{"formula": "SiH₃ on the bare TiN(100) surface", "case": "coverage 0.86 per nm², intact", "xc": "RPBE", "d_min(Si_ads-Ti_surf) [Å]": 2.69}